We ran HSE06 ΔSCF on r2SCAN+rVV10 geometries on a surface O atom (bonded to Si, and to Hf of the adsorbate; 0.3 Å below the adsorbate-free surface's top heavy atom) beside the adsorbed product of the step O-HfCl3* + H2S → O-HfCl2(SH)* + HCl (earlier: HfCl4 binds at O-H and loses Cl as HCl) on (101) face of alpha-cristobalite SiO$_2$ carrying 4.9 hydroxyls per square nanometre as single silanols (coverage = 0.61/nm2) (remark: its lab check passed, but had no case like this; the product may have lower forms) and found that its O 1s core-electron binding energy (CEBE) from the adsorbate-free substrate's vacuum level on a scale anchored to one measured line is 537.15 eV and its E$_B$(O 1s) − E$_B$(substrate O 1s) is -0.80 eV.
We ran r2SCAN ΔSCF on r2SCAN+rVV10 geometries on a surface O atom (bonded to 3 Al, and to C of the adsorbate; level with the adsorbate-free surface's top heavy atom) beside intact adsorbed CO2 on bare α-Al$_2$O$_3$ (0001) substrate (coverage = 0.73/nm2) and found that its O 1s core-electron binding energy (CEBE) from the adsorbate-free substrate's vacuum level on a scale anchored to one measured line is 538.43 eV, its E$_B$(O 1s) − E$_B$(substrate O 1s) is 3.09 eV, its O 1s core-level shift excluding final-state screening, relative to the same line of the substrate is 2.64 eV and its ΔBE_final(O 1s) vs. substrate peak is 0.45 eV.
We ran PBEsol ΔSCF on r2SCAN+rVV10 geometries on an O atom (in C3H5O2; bonded to C, and to Hf of the surface; one of 2 alike) of reacted EtCOOH (split into C3H5O2 (on Hf) and H (on O)) on surface-hydroxylated m-HfO$_2$($\bar{1}$11) (2.3 OH_t and 2.3 OH_br per nm²) (coverage = 0.76/nm2) (remark: its lab check passed, but had no case like this; other products may be lower) and found that its O 1s core-electron binding energy (CEBE) from the adsorbate-free substrate's vacuum level on a scale anchored to one measured line is 537.14 eV and its E$_B$(O 1s) − E$_B$(substrate O 1s) is 1.79 eV.